## GeH2ClI (Pna2_1)
r²SCAN0 results
theoretical energy gap: 5.64 eV